With rev-vdW-DF2, we obtain for RhF(ads) on N-precovered Rh(111) with an N areal density of 6.0 × 10^14 cm⁻² (1.01 nm² of surface per periodic cell) (remark: the layer has a lower arrangement that the search missed) a shortest bond from adsorbate Rh to surface Rh of 2.63 Å and an internal Rh-F bond length of the adsorbate of 1.90 Å.